First-principles data

Crystal  Symmetry  Functional  Electronic DOS in a window of about ±0.4 eV centered on the Fermi energy [states/eV per atom]
TaSn3S5Te2Se  #6  LDA  0.242